1. low-density amorphous structure of InGaZnO4 at 5.24 grams per cubic centimetre, Ga atom (bonded to 4 O; 3.91 Å from the defect) at an O vacancy holding one H (charge -1; as H on metal; the missing O was bonded to 2 In, 1 Ga and 1 Zn; nearest metals Zn at 1.8 Å, Ga at 1.9 Å, In at 2.0 Å, In at 2.6 Å and In at 3.8 Å): HSE06 on r2SCAN geometries (remark: such values missed their lab check; a learned potential made the glass; it may ionize in a larger cell; metals trap two of the electrons, and in HSE06 such forms are almost never as stable as charge +1) C_Q(⁷¹Ga) -12.4 MHz